Simulation summary

Au3VSe4 (P-43m) by r2SCAN → computed bandgap energy 0.67 eV
Gd3ScO (Pm-3m) by HSE06 (remark: not the ground state) → cell volume per atom 24.7 Å³ per atom